DFT results

Compound; Symmetry; Case; Theory; Remark; Result
Ni2NpGe2; #139; (100) face, 8.0 Å thick film; GGA-PBEsol; not the ground state; "mean distance to the nearest neighbour 2.427 Å; distance between the film's outermost nuclei 6.510 Å; shortest distance between two atoms 2.305 Å"
Sr2Sb2Te; #139; (101) face, 4.2 Å thick film; r²SCAN; -; calculated smallest direct gap 0.604 eV
TaTlSe3; #62; (001) face, 14.7 Å thick film; AM05; -; calculated smallest direct gap 0.582 eV
Al7InP8; P-3m1; -; GFN1-xTB (tight binding); doubtful: it includes the strain energy of another functional's geometry; energy of mixing from AlP and InP in the P63/mmc structure -82.39 meV/atom
V2Ti; #194; (10-10) face, 13.0 Å thick film; SOGGA; -; density of states within about 0.2 eV of the Fermi level 1.739 states/eV per atom
In3As2P; #36; -; SOGGA; -; energy of formation -0.1 eV per atom
Ba3Ti2PbO9; Amm2; neutral Ba vacancy (site 2 of 2), 30-atom cell, from the pure elements; r2SCAN+rVV10; -; defect formation energy 10.5 eV
Ga2Ba3Ge2; #71; (010) face, 10.0 Å thick film; r²SCAN; -; density of states within about 0.2 eV of the Fermi level 0.596 states/eV per atom
GeSi10C; P3m1; -; HISS; -; "calculated widest gap near the Fermi level 0.482 eV; calculated gap between filled and empty levels 0.482 eV"
CaBa5; #123; (110) face, 10.3 Å thick film; PET-OMat-S (machine-learned potential); -; surface energy 0.2 J/m²
Bi2La3Te; #164; -; GGA-PBEsol; -; volume 34 Å³ per atom
Ni3CoGe2Si2; #38; neutral H in an interstitial position (H_i), 32-atom host supercell; LDA; -; density of states within about 0.4 eV of the Fermi level 0.246 states/eV per atom